Crystal	Symmetry	System	Functional	Remark	Result
AlN (000-1) surface, H-covered	-	reaction AlCH3(g) + H* → AlH(CH3)* (insertion in a surface bond) at a surface N atom, three in four outer atoms covered by H, A = 1.00 nm²	RPBE//r2SCAN+rVV10	not checked against measurements	activation energy from the adsorbed state 0.75 eV; energy of the activated complex with the isolated reactants taken as zero -0.09 eV; reverse activation energy 2.02 eV
cubic CoAl	No. 221	[111] tensile test at a constant confining pressure of 8 GPa, other stresses relaxed, stress and strain measured from the hydrostatically compressed state	RPBE	-	true tensile stress σ at ε = 1% 3.53 GPa; true tensile stress σ at ε = 2.5% 8.26 GPa; true tensile stress σ at ε = 5% 14.7 GPa; true tensile stress σ at ε = 7.5% 19.8 GPa; true tensile stress σ at ε = 10% 23.6 GPa; true tensile stress σ at ε = 12.5% 26.5 GPa